DFT (LDA) predicts that the (10-10) face of Sc-Ga compound Sc<sub>3</sub>Ga (P6<sub>3</sub>/mmc) (10.7 Å film) (remark: doubtful: it includes the strain energy of another functional's geometry) has an E<sub>surf</sub> of 1.5 J/m2.
hybrid DFT (HSE06) gives the (001) face of La-Sn compound LaSn (Cmcm) (8.8 Å film) (remark: doubtful: it includes the strain energy of another functional's geometry) an E<sub>surf</sub> of 0.8 J/m2.
HISS+SOC gives the (110) face of La-In-Ga compound La<sub>2</sub>InGa (P4/mmm) (8.0 Å film) (remark: doubtful: it includes the strain energy of another functional's geometry) an E<sub>surf</sub> of 1.0 J/m2.
vdW-DF-cx predicts that the (010) surface of Mg5Rh6Sn (Cmmm) (6.6 Å film) (remark: doubtful: it includes the strain energy of another functional's geometry) has an E<sub>surf</sub> of 1.9 J/m2.
hybrid DFT (HSE06) gives the (111) face of scandium tin nitride (Sc<sub>6</sub>Sn<sub>2</sub>N) (Fm-3m) (10.3 Å film) (remark: doubtful: it includes the strain energy of another functional's geometry) an E<sub>surf</sub> of 1.1 J/m2.
vdW-DF-cx gives the (100) surface of Mg2Ga2Al3 (C2/m) (9.5 Å film) (remark: doubtful: it includes the strain energy of another functional's geometry) an E<sub>surf</sub> of 0.9 J/m2.
DFT (r2SCAN) gives the (100) face of titanium ruthenium germanide (TiRu<sub>4</sub>Ge<sub>3</sub>) (I4/mmm) (10.6 Å film) an E<sub>surf</sub> of 1.6 J/m2.
DFT (LDA) gives the (100) surface of Sn2HgBi2 (P-1) (17.6 Å film) (remark: doubtful: it includes the strain energy of another functional's geometry) an E<sub>surf</sub> of 0.6 J/m2.